DFT results

With r2SCAN, we obtain for Fe5Si (#189) a net spin moment of 1.9 μB/atom.
With r2SCAN, we obtain for CoAg2CuSn2 (#71) (remark: not the ground state) a net spin moment of 0.2 μB/atom.
Calculations on Tl2NiCl5 (#107) with r2SCAN yield a net spin moment of 0.1 μB/atom.
In the lab, CoFe (Pm-3m) shows a saturation moment per atom of 2.4 μB (nearly complete atomic order). Calculations on CoFe (#166) with LDA yield a net spin moment of 1.5 μB/atom.